Calculated properties

HSE06 gives Zr3TiSb4 (P-6m2, No. 187) (P-6m2 order with 50% unlike pairs) (remark: doubtful: it includes the strain energy of another functional's geometry) a heat of formation of -0.72 eV/atom.
PBEsol predicts that MgY3Ga2 (P4/mmm, No. 123) has a heat of formation of -0.46 eV/atom.
SevenNet-0 (machine-learned potential) gives NiCo3Si8 (Cmmm, No. 65) a heat of formation of -0.46 eV/atom.
LDA predicts that ZrPd5Ga (P4/mmm) (remark: doubtful: it includes the strain energy of another functional's geometry) has a heat of formation of -0.72 eV/atom.